Computed values

Crystal, Space group, Case, Method, Remark, Substitution energy [eV]
CaCrF5, "C2/c, monoclinic", "fluorine-site oxygen (O_F) (site 2 of 3), substitution level 1/20", LDA, doubtful: it includes the strain energy of another functional's geometry, 1.9
NbRh, "Pmma, orthorhombic", "rhodium-site cadmium (Cd_Rh) (site 1 of 2), substitution level 1/12", HSE06, -, 2.1
Al2As6GaIn3, "Pm, monoclinic", "aluminum-site zinc (Zn_Al) (site 2 of 2), substitution level 1/4", SOGGA11, doubtful: it includes the strain energy of another functional's geometry, 1.4
wurtzite AlN, -, "nitrogen-site chlorine (Cl_N), substitution level 1/36", LDA, doubtful: it includes the strain energy of another functional's geometry, 7.9
Se3TeZn4, "Pmm2, orthorhombic", "tellurium-site chlorine (Cl_Te), substitution level 1/4", SevenNet-l3i5+D3(BJ) (machine-learned potential), -, -0.6
AsMgPt5, "P4/mmm, tetragonal", "magnesium-site lithium (Li_Mg), substitution level 1/4", r²SCAN, -, 1.1
MoSi8V2W, "P2/m, monoclinic", "vanadium-site niobium (Nb_V) (site 2 of 2), substitution level 1/4", PBEsol, -, 0.0
MgCdZn2Se4, I-42m, "Ag substituting for Mg, 1 in 5", MACE-MPA-0+D3(BJ) (machine-learned potential), -, 2.5
pyrochlore Ca2O7Ta2, -, "oxygen-site germanium (Ge_O) (next to 4 Ca), substitution level 1/28", HSE06, -, 9.9
GaN5Sc2Y2, "R-3m, rhombohedral", "scandium-site lead (Pb_Sc), substitution level 1/6", PBEsol, -, 6.6
Br6CaSn2, "C2/m, monoclinic", "tin-site gallium (Ga_Sn), substitution level 1/6", vdW-DF3-opt2, doubtful: it includes the strain energy of another functional's geometry, 0.9
zinc-blende SiGe, F-43m, "S substituting for Ge, 1 in 27", PBEsol, doubtful, 1.0